Calculated properties

r2SCAN+rVV10 predicts that CsIn2PuCl6 in P1, no. 1 has a spacing between the uppermost valence band and the next one of like spin of 0.20 eV and a separation of the valence-band edges of the two spin channels of 0.93 eV.
r2SCAN+U gives AgMnO2 in C2/m, no. 12 a spacing between the uppermost valence band and the next one of like spin of 0.50 eV.
r2SCAN+rVV10 predicts that AuTcBr6 in C2/m, no. 12 has a spacing between the uppermost valence band and the next one of like spin of 0.01 eV.
r2SCAN+U predicts that V4O7F5 in P1, no. 1 has a spacing between the uppermost valence band and the next one of like spin of 1.30 eV.
r2SCAN+U predicts that Li2TiV2O6 in P-1, no. 2 has a spacing between the uppermost valence band and the next one of like spin of 0.01 eV.
r2SCAN gives AgMg5O6 in C2/m, no. 12 a spacing between the uppermost valence band and the next one of like spin of 0.00 eV.
r2SCAN+U predicts that Ba2NpMoO6 in C2/m, no. 12 has a spacing between the uppermost valence band and the next one of like spin of 0.12 eV.
r2SCAN+rVV10 predicts that Rb2PaUS6 in Fm-3m, no. 225 has a spacing between the uppermost valence band and the next one of like spin of 0.00 eV.
r2SCAN gives Tl3OsF8 in P63mc, no. 186 a spacing between the uppermost valence band and the next one of like spin of 0.00 eV.
r2SCAN gives K3LiIrO4 in C2/c, no. 15 a spacing between the uppermost valence band and the next one of like spin of 0.00 eV.
r2SCAN+rVV10 gives K2MnS2 in Ibam, no. 72 a spacing between the uppermost valence band and the next one of like spin of 0.00 eV.
r2SCAN+U predicts that FeV3O8 in P-1 has a spacing between the uppermost valence band and the next one of like spin of 0.06 eV.